Calculated properties

compound & system & theory & Si–Si(leaving group) Wiberg bond index & intrinsic atomic orbital (IAO) charge on the Si center [e] & intrinsic atomic orbital (IAO) charge of the departing silicon [e] & WBI(Si–O, forming) \\
\hline
first transition state in the aqueous oxidation of the Si-Si bond of SiH(OSiH3)2-SiH3 (a cluster model of silicon's native oxide) by H2O2 with F⁻ & 3 further explicit waters, etchant at 1 mol/L, its parts already together, multistep oxidation; at this point: Si-O forms and H transfer & ωB97M-V/SMD//B3LYP-D4 & 0.92 & 1.18 & 0.33 & 0.34 \\